Computed values

ScAgGe in P-62m, #189, (10-10) face, 15.7 Å film by DFT (PBE) -> vacuum work function 3.98 eV
CdSb4 in P21/c, #14, (0 0 1) face, 13.6 Å film by DFT-LDA -> vacuum work function 4.72 eV
TiSSe in P3m1, #156, 2D sheet, 4 layers by DFT-LDA (remark: doubtful) -> vacuum work function 5.69 eV
Ta2NbSi6 in C222, (001) surface, 19.7 Å film by DFT-LDA -> vacuum work function 4.43 eV
Sn in Fm-3m, #225, (1 1 1) face, 13.9 Å film by DFT (PBE) -> vacuum work function 3.84 eV; vs lab value: Sn (A5, I41/amd): work function = 4.31 eV (photoelectric)
Fe, slab model of the (111) surface, about 12 Å thick, with Mn for the outermost Fe by DFT (PBEsol) -> vacuum work function 3.95 eV
Pt2Sn3 in P63/mmc, (0001) surface, 19.5 Å film by PW91 -> vacuum work function 3.91 eV
tetragonal AgO, (0 0 1) face, 9.2 Å film by LAK -> vacuum work function 5.09 eV
hexagonal close-packed Zn, (0001) face, 10.2 Å film by PBE+D4 -> vacuum work function 4.25 eV; vs lab value: work function = 4.26 eV ((0001) face, photoelectric)
Ni3Fe in I4/mmm, (100) surface, 3.5 Å film by DFT (PBEsol) -> vacuum work function 4.84 eV
Pd4S in P-421c, (100) surface, 5.1 Å film by r2SCAN meta-GGA -> vacuum work function 5.11 eV
CoFe in P2/c, #13, (0 0 1) face, 3.4 Å film by r2SCAN meta-GGA -> vacuum work function 4.22 eV
InSb, (100) film, about 12 Å thick, with N for the outermost Sb by r2SCAN meta-GGA (remark: doubtful) -> vacuum work function 4.52 eV
CeCu2Ge2 in I4/mmm, #139, (1 0 0) face, 4.2 Å film by DFT (PBEsol) (remark: doubtful) -> vacuum work function 3.99 eV
bcc Nb, (1 1 1) face, 6.6 Å film by r2SCAN meta-GGA -> vacuum work function 3.60 eV; vs lab value: work function = 4.36 eV (bcc, single crystal, (111) face)
NiB in Cmcm, (001) surface, 6.0 Å film by DFT (PBE) -> vacuum work function 5.17 eV
NaLaGa8 in C2/m, #12, (0 1 0) face, 6.6 Å film by DFT (PBE) -> vacuum work function 3.93 eV
rock-salt CrN in Fm-3m, (110) surface, 7.2 Å film by DFT (PBEsol) (remark: not the ground state; doubtful) -> vacuum work function 4.66 eV
ordered ReSi0.5Ge0.5 in P21, #4, (1 0 0) face, 9.7 Å film by DFT (PBE) -> vacuum work function 4.46 eV
Ba2PdO3 in Immm, #71, (1 0 0) face, 9.7 Å film by DFT (PBEsol) -> vacuum work function 2.56 eV
BiSbSe2Te, hafnium substituting for antimony (HfSb) in a sheet, 1 in 7 by DFT-LDA (remark: doubtful) -> vacuum work function 4.11 eV
CaCo2As2 in I4/mmm, (101) surface, 11.2 Å film by DFT (PBE) -> vacuum work function 4.54 eV
W2MoGe2Si4 in Fmm2, (100) surface, 6.9 Å film by r²SCAN+SOC -> vacuum work function 4.33 eV
CaPd2Ge2 in I4/mmm, #139, (1 0 0) face, 8.7 Å film by r2SCAN meta-GGA -> vacuum work function 4.10 eV